First-principles data

crystal, case, theory, remark, "ICOHP(H-Si), mean for added H bonded to 1 Si [eV]", "ICOBI bond index of the H–Si bonds, averaged over added H with Si coordination number 1"
"Si(110), each top Si atom capped by one H, after adsorption of 4.8 HCl nm⁻²", cell area 1.25 nm², r2SCAN+rVV10, "a rebuilt layer, which a real surface needn't reach; from a provisional projection", -6.08, 0.92